Simulation summary

Q: What does r2SCAN with HSE06 band edges + a polaron self-interaction correction give for Cd on Si's site in HfSiO4 (space group I41/amd) (in the growth that favours it most, with chemical potentials relative to the elements of -1.51 eV for Cd and -7.1 eV for Si) (remark: not converged with the cell's size; not checked against measurements)?
A: The formation energy at the VBM for charge state -1 is 7.88 eV.

Task: estimate the r2SCAN+rVV10 result for zinc blende GaN with Ca on 4.17% of the cation sites and Sn on 4.17% of the cation sites (stress-free, one quasi-random Ga44Ca2Sn2N48 cell) (remark: not checked against measurements).
Answer: a-axis length 4.538 Å

Q: What does r2SCAN+rVV10 on rescaled r2SCAN geometries give for interstitial P in WC (space group P-6m2) (most stable site, P taken from PH3 with release of H2) (remark: not checked against measurements; the small cell strains the interstitial, raising its energy)?
A: The dissolution energy neglecting zero-point vibrations is 5.89 eV and the ZPE-corrected solution energy (ZPE from r2SCAN) is 5.74 eV.

Task: estimate the RPBE result for Mg migration along the Σ9 (221)[1-10] symmetrical tilt grain boundary in fcc Rh (remark: the same calculation in r2SCAN missed its lab check).
Answer: substitutional magnesium energy relative to the most stable magnesium state there 0.00 eV, energy of the Mg_Rh–v_Rh pair above the most favourable Mg configuration there 0.43 eV and relative stability of the Mg interstitial/interstitialcy (energy above the lowest-energy Mg state there) 1.79 eV

Task: estimate the r²SCAN result for a nearest-neighbor V<sub>O</sub>–C<sub>O</sub> pair in beta-Ga<sub>2</sub>O<sub>3</sub> (space group C2/m, No. 12) (on the O site with 4 Ga neighbours at a mean 2.01 Å and the O site with 3 Ga neighbours at a mean 1.87 Å, net spin 1 μB at charge +3 and 0 μB at charge +2) (remark: one charge is never the lowest (negative U); the pair isn't bound at some charges).
Answer: generalized coordinate change ΔQ, charge states +3/+2 2.43 amu^½ Å and maximum atomic displacement between charge states +3 and +2 0.15 Å

Task: estimate the r²SCAN result for the Zn<sub>Si</sub> defect in β-SiC (net spin 1 μB at charge -1 and 0 μB at charge -2) (remark: this method missed its lab check).
Answer: (1-/2-) thermodynamic transition level above the valence band edge 1.05 eV and (1-/2-) thermodynamic transition level below the conduction band edge 0.68 eV

Task: estimate the DD-RSH-CAM result for the Ag<sub>Al</sub> defect in zinc-blende AlSb (remark: spin-orbit coupling matters here, and is left out; may be too deep; less sure for a partly filled d or f shell; a less sure level).
Answer: (0/1-) thermodynamic transition level above the valence band edge 0.44 eV and (0/1-) thermodynamic transition level below the conduction band edge 1.35 eV

Q: What does r2SCAN+rVV10 give for a shorted capacitor of wurtzite AlN (0001) between RhAl(110) electrodes (8 cation planes thick, CsCl-type RhAl strained to fit the film, abrupt single-domain model, polarized from bottom to top, with one N vacancy in the outermost layer at the bottom interface, one per 83 Å², neutral cell, planes counted from the interface that the polarization points away from) (remark: not checked against measurements; the electrode is strained by up to 6.4%; an electrode reconstructed)?
A: The cation–anion polar displacement along the film normal in cation plane 7 is 0.59 Å and the cation–anion polar displacement along the film normal in cation plane 8 is 0.62 Å.